DFT results

* Mg4Hf4Sb3As [Amm2, No. 38]: DFT-r2SCAN average DOS within approximately ±0.4 eV of the Fermi level 0.414 states/eV per atom, VRH shear modulus G 42.72 GPa, Hill-averaged Young's modulus 108.2 GPa, alloy formation enthalpy from the I4/mmm parent compounds MgHfSb and MgHfAs 13.78 meV per atom, polycrystalline Poisson's ratio ν (Hill average) 0.267, isotropic aggregate V_P 4.157 km s⁻¹
* YGeS [P4/nmm], (101) surface, 17.2 Å film: vdW-DF-cx electron work function 4.4 eV
* Ru5Rh3Co4 [P3m1, No. 156], Ni(Co) (next to 6 Co, 3 Rh and 3 Ru), 25% Ni: WC average DOS within approximately ±0.4 eV of the Fermi level 1.124 states/eV per atom, near-E_F spin polarization -7.19 %, total magnetization of the cell 4.415 μ_B, maximum local spin moment 1.696 μ_B
* V2S [P4/nmm], sheet, 1 layer: HSE06+D3(BJ) average DOS within approximately ±0.2 eV of the Fermi level 0.562 states/eV per atom
* benitoite-type BaSi4O9, Bi(Si) (6-fold site), 1 in 8: DFT-r2SCAN total magnetization of the cell 0.997 μ_B, maximum local spin moment 0.217 μ_B, median optical transition energy 11.33 eV
* Mo (molybdenum), (001) thin film, about 8 Å thick, with W for the outermost Mo: HSE12s average DOS within approximately ±0.2 eV of the Fermi level 0.648 states/eV per atom
* Ni8CrIn7 [I4/mmm, No. 139], close pair: PET-OMat-S (machine-learned potential) pair binding energy (negative = bound) 0.034 eV
* TiMoMn4 [F-43m, No. 216], Ag(Ti), 1 in 4: DFT-HSE06 average DOS within approximately ±0.4 eV of the Fermi level 0.769 states/eV per atom
* BaSr3Rh2H10 [Pmm2, No. 25]: mTASK computed E_gap 1.5 eV
* Co2Ag3Cu [P3m1]: DFT-r2SCAN average DOS within approximately ±0.2 eV of the Fermi level 0.432 states/eV per atom, near-E_F spin polarization -36.95 %, VRH shear modulus G 43.38 GPa, Hill-averaged Young's modulus 117.3 GPa, elastic constant C11 221.8 GPa, elastic constant C12 125.7 GPa
* WRu3Si2(110) [P4/mmm, No. 123], 8.1 Å film: PET-OMat-S (machine-learned potential) surface energy γ 2.2 J m⁻²
* corundum-type vanadium sesquioxide: PBEsol+DMFT max. long-lived d moment (PM state) 1.618 μ_B, max. instantaneous d moment 2.057 μ_B, mass enhancement factor 4.870